Computed values

Calculations on the (001) surface of rutile MoO2 (P42/mnm) (8.0 Å film) with DFT (PBE) yield an electronic DOS in a window of about ±0.2 eV centered on the Fermi energy of 0.585 states/eV per atom.
Calculations on a film, in (001) orientation, of MoPt₂ (about 12 Å thick, with Ni for the outermost Pt) with DFT (PBE) yield an electronic DOS in a window of about ±0.2 eV centered on the Fermi energy of 1.036 states/eV per atom.
Calculations on the (100) face of ordered ZrSi₀.₅Ge₀.₅ (No. 31) (5.7 Å film) with DFT (PBEsol) yield an electronic DOS in a window of about ±0.2 eV centered on the Fermi energy of 0.412 states/eV per atom.
With DFT (PBEsol), we obtain for the (110) surface of TiTaSi4 (C2/m) (3.4 Å film) an electronic DOS in a window of about ±0.2 eV centered on the Fermi energy of 0.827 states/eV per atom.
With DFT (PBE), we obtain for the (101̄1) face of hcp copper (9.8 Å film) an electronic DOS in a window of about ±0.2 eV centered on the Fermi energy of 0.350 states/eV per atom.
Calculations on the (112̄0) face of HfN₂V (No. 187) (5.3 Å film) with DFT (LDA) yield an electronic DOS in a window of about ±0.2 eV centered on the Fermi energy of 0.512 states/eV per atom.
Calculations on 3R-niobium diselenide with rev-vdW-DF2 yield an electronic DOS in a window of about ±0.2 eV centered on the Fermi energy of 0.877 states/eV per atom and a mean carrier speed at the Fermi energy of 2.610 10⁵ m/s.
With DFT (PBE), we obtain for TiNbN2 (I41/amd) an electronic DOS in a window of about ±0.2 eV centered on the Fermi energy of 0.477 states/eV per atom.
Calculations on a sheet of 1T-PtSe2 (P-3m1) (3 layers) with DFT (LDA) (remark: doubtful) yield an electronic DOS in a window of about ±0.2 eV centered on the Fermi energy of 0.190 states/eV per atom.
Calculations on a film, in (112̄0) orientation, of AsCe₂N (about 8 Å thick (on the ordered crystal's own axes)) with DFT (PBEsol) yield an electronic DOS in a window of about ±0.2 eV centered on the Fermi energy of 2.971 states/eV per atom.
With WC, we obtain for AlMnNiPd (No. 99) an electronic DOS in a window of about ±0.2 eV centered on the Fermi energy of 0.525 states/eV per atom, a mean carrier speed at the Fermi energy of 5.065 10⁵ m/s, a spin polarization near the Fermi level of -27.41 % and a max. atomic spin moment ms of 3.883 μ_B.
Calculations on a (100) film of Pt2GeSi (about 7 Å thick ({110} on the underlying tetragonal axes), with Ta for the outermost Ge) with DFT (PBEsol) yield an electronic DOS in a window of about ±0.2 eV centered on the Fermi energy of 0.453 states/eV per atom.
With BLYP+SOC, we obtain for the (110) face of alpha-tungsten (11.2 Å film) an electronic DOS in a window of about ±0.2 eV centered on the Fermi energy of 0.667 states/eV per atom.
Calculations on Y2PtZn (P4/mmm) with DFT (LDA) yield an electronic DOS in a window of about ±0.2 eV centered on the Fermi energy of 0.600 states/eV per atom and a mean carrier speed at the Fermi energy of 4.517 10⁵ m/s.
With DFT (PBE), we obtain for the (100) face of NiPdRuSi₆ (No. 107) (3.9 Å film) an electronic DOS in a window of about ±0.2 eV centered on the Fermi energy of 0.540 states/eV per atom.
Calculations on the (010) face of PdPtSi₂ (No. 26) (5.9 Å film) with DFT (PBE) yield an electronic DOS in a window of about ±0.2 eV centered on the Fermi energy of 0.522 states/eV per atom.
With DFT (PBEsol), we obtain for ordered Hf₀.₅Zr₀.₅C (No. 166) an electronic DOS in a window of about ±0.2 eV centered on the Fermi energy of 0.151 states/eV per atom and a mean carrier speed at the Fermi energy of 5.761 10⁵ m/s.
Calculations on the (010) face of ordered W₀.₆Mo₀.₄ (No. 69) (8.9 Å film) with optB88-vdW (remark: doubtful) yield an electronic DOS in a window of about ±0.2 eV centered on the Fermi energy of 0.860 states/eV per atom.
Calculations on the (110) face of rocksalt yttrium bismuthide (No. 225) (11.0 Å film) with DFT (PBEsol) yield an electronic DOS in a window of about ±0.2 eV centered on the Fermi energy of 0.333 states/eV per atom.
Calculations on the (112̄0) face of dimolybdenum nitride (Mo₂N) (No. 166) (7.3 Å film) with DFT (r2SCAN) yield an electronic DOS in a window of about ±0.2 eV centered on the Fermi energy of 0.807 states/eV per atom.
With PBE+D4, we obtain for the (11-20) surface of In2PSb (R-3m) (8.0 Å film) an electronic DOS in a window of about ±0.2 eV centered on the Fermi energy of 0.412 states/eV per atom.
Calculations on delafossite CoO₂Pd with RPBE (remark: doubtful) yield an electronic DOS in a window of about ±0.2 eV centered on the Fermi energy of 0.230 states/eV per atom.
Calculations on Al₂Ga (No. 71) with rev-vdW-DF2 yield an electronic DOS in a window of about ±0.2 eV centered on the Fermi energy of 0.404 states/eV per atom.
With DFT (LDA), we obtain for the (101̄0) face of CHfN₂Ti₂ (No. 164) (8.0 Å film) an electronic DOS in a window of about ±0.2 eV centered on the Fermi energy of 0.397 states/eV per atom.